First-principles data

r²SCAN+rVV10 predicts that atomic O adsorbed on hydroxylated β-Ga2O3(010), with 5.8 terminal OH and 5.8 bridging OH per nm² (surface concentration 0.73E14 cm-2) (remark: at best metastable, as a reacted form is lower in r2SCAN+rVV10; a bond of the surface opens) has a min. d(O–Ga), adsorbate O to surface Ga of 1.88 Å and a shortest bond from adsorbate O to surface O of 1.49 Å.